Simulation summary

amorphous SiO₂ with 4.1 OH/nm², reaction O-H* + MoO2Br2 → O-MoO2Br* + HBr at a full inhibitor layer of (dimethylamino)trimethylsilane (bound by SiMe3(NMe2) + H* → SiC3H9* + C2H7N; 2.8 per nm²), less one molecule per cell,, slab cell with a surface area of 1.45 nm²; optB88-vdW//r2SCAN+rVV10 (remark: not checked against measurements; one patch of a glass that a learned potential made; the slab has a lower form); transition-state energy (relative to the separated reactants) 0.17 eV; activation barrier (from the adsorbed state) 0.86 eV; shift of the transition-state energy by the inhibitor (inhibited less uninhibited surface, each at its best site) 0.16 eV; reaction energy (from the separated reactants to the adsorbed products) -0.32 eV; reaction energy (from the separated reactants to the separated products) 0.09 eV
180° wall between polar domains on the (314̄0) plane of wurtzite InN, an IDB* broken by a kink at every 3.5 cells, which steps forward by shifting these kinks along; r2SCAN+rVV10 (remark: one structure has almost no gap); mean bond length of In (inside a domain) 2.158 Å; mean bond length of In (at the wall) 2.154 Å; mean bond length of In (at the moving wall's transition state) 2.151 Å
cubic Y2O3 (Ia-3), interstitial Pt, with the pure elements as reservoirs; rev-vdW-DF2 with HSE06 band edges (remark: a lower state may be missing; not checked against measurements); formation energy with Fermi level in mid gap 3.93 eV; most stable charge with Fermi level in mid gap 0.00 e
SrAu₅ (P6/mmm); DFT (r2SCAN) (remark: not checked against measurements); product ρλ of resistivity and mean free path (constant mean free path, along a) 17.2 ×10⁻¹⁶ Ω m²; product ρλ of resistivity and mean free path (constant mean free path, along c) 8.64 ×10⁻¹⁶ Ω m²; product ρλ of resistivity and mean free path (constant mean free path, averaged over directions) 12.9 ×10⁻¹⁶ Ω m²
bare W(110), reaction AlMe2(OiPr) → AlMe(OiPr)* + Me* (AlMe2(OiPr) = isopropoxodimethylaluminium) at a full inhibitor layer of (dimethylamino)trimethylsilane (bound by SiMe3(NMe2) → SiC5H14N* + ½ H2; 2.0 per nm²), 1.48 nm² cell, gas at 10 Pa; transition-state theory on r2SCAN+rVV10 (remark: not checked against measurements; from a constrained structure, not a true saddle; the top may be a constrained point on the way into the layer; with estimated vibrations); Arrhenius activation energy of the reaction from the adsorbed state (250 °C) 0.60 eV; log10 of the prefactor of the reaction from the adsorbed state in s⁻¹ (250 °C) 12.1; log10 of the rate constant of the reaction from the adsorbed state in s⁻¹ (250 °C) 6.3; log10 of the reverse rate constant in s⁻¹ (250 °C) -1.1; log10 of the forward rate per site in s⁻¹, ignoring the reverse reaction (250 °C) -2.4
CoSi(100) slab with one Mo atom substituted at the Si site 3.0 Å below its Co/Si-terminated surface; r2SCAN+rVV10 on rescaled rev-vdW-DF2 geometries (remark: the same calculation in rev-vdW-DF2 missed its lab check on pure metals; the slab may have a lower magnetic state); segregation energy (from the like site 4.4 Å deep, negative if this site is favored) -0.06 eV
one Mo atom on free-standing monolayer 1H-WS2 with two neighbouring empty S columns; HSE06+rVV10 on r2SCAN+rVV10 geometries (remark: not checked against measurements; leaving the opening costs more); barrier to pass through the sheet from where it lands 2.09 eV; barrier to pass through the sheet from its deepest site 2.10 eV
amorphous In-Ga-Zn oxide (In:Ga:Zn = 10:1:1), In atom (with a share of the trapped electrons; neighbours O at 2.10, 2.12, 2.20, 2.30 and 2.39 Å; nearest metal In at 3.15 Å; 2.09 Å from the defect) at an O vacancy (charge 0; the missing O was bonded to 3 In; nearest metals In at 1.7 Å, In at 2.1 Å, In at 2.1 Å, In at 3.1 Å and In at 3.6 Å); r2SCAN ΔSCF (remark: not checked against measurements; a learned potential made the glass); core-level In 3d binding-energy shift (relative to its element's mean in the defect-free film) 0.02 eV
(001)-oriented monoclinic HfO₂ on amorphous SiO₂, Si atom (bonded to 1 H at 1.55 Å and 3 O at 1.60 to 1.63 Å; bonded to the added H; 0.8 Å into the amorphous SiO2 from the interface) at an O vacancy with added 2 H (charge +2; 0.1 Å into the monoclinic HfO2 from the interface) in a stack; r2SCAN ΔSCF on HSE06 geometries (remark: atoms' shifts narrowly missed their lab check; one small model of the interface; the frozen core made Si's shifts 12% too large in test molecules); core-level Si 2p binding-energy shift (relative to the mean line inside the amorphous SiO2 without the defect) 0.58 eV
gallium nitride, Mo in an interstitial position (Moᵢ), spin magnetic moments of 2 and 3 μB in charge states +4 and +3, respectively, metastable in charge state +4; HISS (remark: an unsure charge correction; the carrier changes its orbital on the way; from an extrapolated curve; such barriers missed their lab check, and real ones can be far lower); classical capture barrier from the configuration-coordinate curves (hole capture at charge +3) 0.04 eV
antipolar orthorhombic (Pbca) ZrO2 with La on 6.25% of the cation sites, Gd on 6.25% of the cation sites and compensating vacancies on 3.12% of the O sites, stress-free, one quasi-random Zr28La2Gd2O62 cell; DFT (PBEsol) (remark: not checked against measurements; the polar phase is strongly distorted); energy relative to the polar Pca21 phase 2.3 meV per formula unit
elementary step CHNH₂* + * → CHNH* + H* on RuAl(100) with Al termination; harmonic transition-state theory on r2SCAN+rVV10//rev-vdW-DF2 (remark: the same calculation in rev-vdW-DF2 missed its lab check on barriers); log10 of the forward rate constant in s⁻¹ (200 °C) 3.0; log10 of the forward rate constant in s⁻¹ (300 °C) 4.8; log10 of the forward rate constant in s⁻¹ (400 °C) 6.1; log10 of the backward rate constant in s⁻¹ (300 °C, per site at unit coverages) 1.0
pristine Co(0001), reaction MoOCl4 → MoOCl3* + Cl*, slab cell with a surface area of 0.84 nm²; r2SCAN+rVV10 (remark: its electronic state is in doubt); Bader charge of the reacting Co atom at the transition state -0.08 e; Bader charge of the reacting Mo atom at the transition state 1.53 e; Bader charge of the reacting Cl atom at the transition state -0.57 e
gaseous WF4Cl, name: chlorotetrafluorotungsten; PBE0-D3(BJ)//ωB97X-D3(BJ) (remark: not checked against measurements); vertical ionization energy 9.27 eV; adiabatic ionization energy 8.81 eV; vertical electron affinity 1.70 eV; adiabatic electron affinity 2.49 eV; anion vertical detachment energy 3.11 eV
amorphous HfO₂ with 6.7 OH/nm², tetrakis(ethylmethylamido)hafnium adsorbed on a full inhibitor layer of (dimethylamino)trimethylsilane (bound by SiMe3(NMe2) + H* → SiC3H9* + C2H7N; 2.5 per nm²), slab cell with a surface area of 1.19 nm²; transition-state theory on rev-vdW-DF2//r2SCAN+rVV10 (remark: not checked against measurements; one patch of a glass that a learned potential made; with estimated vibrations); log10 of the rate constant of molecular desorption in s⁻¹ (150 °C) 12.2
isolated neutral Be–Lu atom pair, lowest electronic state found, relative to the separated-atom limit; scalar-relativistic Hartree-Fock (remark: not checked against measurements); interaction energy (0.15 Å apart) 8507.9 eV; interaction energy (0.2 Å apart) 4697.0 eV; interaction energy (0.25 Å apart) 2836.6 eV; interaction energy (0.3 Å apart) 1841.4 eV; interaction energy (0.35 Å apart) 1254.0 eV; interaction energy (0.4 Å apart) 877.8 eV
interstitial O in amorphous InGaZnO4 of low density (4.75 g/cm³), at a site where it rests at charge 0 as a peroxide ion, with O bonded to Ga at 1.89 Å, In at 2.15 Å, and O bonded to Zn at 2.05 Å, In at 2.22 Å; HISS (remark: a learned potential made the glass; not checked against measurements, and a related check on crystals missed; a single hole may be bound too weakly; one site in one model; includes a lasting rearrangement of the glass; a lower form of another sort isn't counted); effective correlation energy U -1.40 eV
amorphous mixed oxide of indium, gallium and zinc in the atomic proportions 2:1:1, O atom (bonded to 3 In and 1 Ga; 3.84 Å from the defect) at interstitial H (charge -1; as H on metal; nearest metals Ga at 1.6 Å, In at 2.1 Å, Ga at 2.9 Å, Ga at 3.3 Å and Ga at 3.7 Å); DFT (r2SCAN) (remark: not checked against measurements; a learned potential made the glass; usually not the lowest form at this charge; includes a lasting rearrangement of the glass; without the cell's charged background, about 0.2 eV higher per unit of positive charge; with the core hole its sign may differ); initial-state O 1s binding-energy shift (relative to its element's mean in the defect-free film) 0.43 eV; initial-state O 1s binding-energy shift (relative to the same atom without the defect) -0.03 eV
lone silver adatom on Ag(100); DFT (PBEsol) (remark: the same calculation in r2SCAN+rVV10 missed its lab check on barriers); hopping diffusion barrier in the easiest direction 0.564 eV; barrier for exchange with a surface atom 0.753 eV
pristine Cu(111), reaction [C4H10N]* + Hf(NMe2)4 → NMe2* + [C4H10N]Hf(NMe2)3 (Hf(NMe2)4 = tetrakis(dimethylamido)hafnium) at a full inhibitor layer of butylamine (bound by BuNH2 → C4H10N* + ½ H2; 6.1 per nm²), less one molecule per cell,, slab cell with a surface area of 1.48 nm²; optB88-vdW//r2SCAN+rVV10 (remark: not checked against measurements; a higher saddle may lie on the way; an inhibitor lifts off the surface, over an unknown barrier; includes a rearrangement of the surface; the top may be a constrained point on the way into the layer); transition-state energy (relative to the separated reactants) 0.80 eV
SiH adsorbed on Ir(211), lateral cell area: 1.09 nm²; rev-vdW-DF2; work function (0.9 per nm²) 5.45 eV; mean Bader charge per adsorbate (0.9 per nm²) 0.89 e; work function (3.7 per nm²) 5.18 eV; mean Bader charge per adsorbate (3.7 per nm²) 0.90 e; work function (5.5 per nm²) 4.84 eV; mean Bader charge per adsorbate (5.5 per nm²) 0.95 e
substitutional fluorine impurity (F_O) in amorphous In-Ga-Zn-O of composition In:Ga:Zn = 2:1:2, nearest neighbors of the original O atom: Zn (1.88 Å), Ga (2.07 Å), In (2.16 Å), In (2.34 Å), EF = EC, vs. ½F₂ and ½O₂; hybrid DFT (HSE06) (remark: a learned potential made the glass; not checked against measurements; one site in one model); formation energy (charge +1) -1.06 eV; formation energy (charge -1) 0.09 eV
third transition state in the aqueous oxidation of the Si-Ge bond of SiH2(OH)-GeH3 (a cluster model of SiGe) by H2O2, 3 further explicit waters, etchant at 1 mol/L, multistep oxidation; at this point: Ge-O forms, Si-Ge breaks, O-O breaks and H transfer; ωB97M-V/SMD//B3LYP-D4; Si-Ge Wiberg bond order (bond to the leaving group) 0.69; intrinsic atomic orbital charge on the central Si 1.02 e; intrinsic atomic orbital charge on the leaving Ge 0.14 e
pristine Ru(0001), reaction Ru(EtCp)2 → C14H17Ru* + H* (by C-H scission; Ru(EtCp)2 = bis(ethylcyclopentadienyl)ruthenium) at a full inhibitor layer of C6H6 (bound by C6H6 → C6H6*; 2.5 per nm²), less one molecule per cell,, slab cell with a surface area of 1.57 nm²; r2SCAN+rVV10 (remark: not checked against measurements; the inhibitors move aside, over an unknown barrier); transition-state energy (relative to the separated reactants) 0.13 eV; activation barrier (from the adsorbed state) 1.09 eV; shift of the transition-state energy by the inhibitor (inhibited less uninhibited surface, each at its best site) 2.43 eV; reaction energy (from the separated reactants to the adsorbed products) -1.40 eV